Simulation summary

| Compound | Method | Shortest Lu-O distance (centre to ligand) [Å] | Longest Lu-O distance (centre to ligand) [Å] | Intrinsic atomic orbital charge on the central Lu [e] | Bader charge on the central Lu [e] | Distance between the two central atoms [Å] |
|---|---|---|---|---|---|---|
| gaseous [Lu(OMe)3]2 | PBE0-D3(BJ) | 1.986 | 2.186 | 1.30 | 2.21 | 3.389 |